Te-site As (site 4 of 4) in S2Sb6Se3Te4 (P1, No. 1) (1 in 8) was studied in PBE+D3(BJ) (remark: doubtful), where its substitution energy equals 0.40 eV.
Within DFT (LDA), C-site B in CSi (I4/mmm, No. 139) (under +2% of biaxial strain in the (001) plane, 1 in 16) is found to have a substitution energy of 0.92 eV.
C substituting for N (site 2 of 6) in ScAlN2 (P3m1) (1 in 18) was studied in MACE-MPA-0 (machine-learned potential), where its substitution energy equals 4.13 eV.
Within rVV10, Ti substituting for Nb in NbCo3 (P63/mmc) (1 in 6) (remark: doubtful: it includes the strain energy of another functional's geometry) is found to have a substitution energy of -0.33 eV.
Te substituting for I in BaScO2I (C2/c) (1 in 6) was studied in PW91 (remark: doubtful: it includes the strain energy of another functional's geometry), where its substitution energy equals 2.21 eV.
S-site As in BiCl2CuS (Cmcm, No. 63) (1 in 6) was studied in MACE-MPA-0+D3(BJ) (machine-learned potential), where its substitution energy equals 1.34 eV.
Within MACE-MPA-0 (machine-learned potential), Cd-site Sb in defect chalcopyrite CdIn2Te4 (1 in 5) is found to have a substitution energy of 1.78 eV.
Sc-site W in Al2InO6Sc (R3, No. 146) (1 in 4) was studied in vdW-DF-C09 (remark: doubtful: it includes the strain energy of another functional's geometry), where its substitution energy equals 7.56 eV.
Within r²SCAN+D3(BJ), In-site Ge in AlGaInP3 (P3m1, No. 156) (1 in 4) (remark: doubtful: it includes the strain energy of another functional's geometry) is found to have a substitution energy of 1.45 eV.
Hf-site Ti in HfTaTe4 (P-3m1, No. 164) (1 in 4) was studied in PBE+D3(BJ), where its substitution energy equals 0.30 eV.
Within DFT-PBE, Ti-site vanadium in HfO4Ti (I-4m2, No. 119) (1 in 5) is found to have a substitution energy of 2.64 eV.
Within optB88-vdW, As-site Ge (site 6 of 6) in AlAs6Ga2In3 (P3m1, No. 156) (1 in 18) (remark: doubtful: it includes the strain energy of another functional's geometry) is found to have a substitution energy of 1.33 eV.